DFT results

Compound  Space group  Functional  Elastic modulus C44 [GPa]  Poisson's ratio (Hill)  Speed of sound (longitudinal, polycrystalline) [km/s]  Polycrystalline transverse sound velocity [km/s]  Θ_D (elastic) [K]
Hg₄SSe₂Te  No. 156  Stillinger-Weber (force field)  16.55  0.348  3.014  1.457  159.4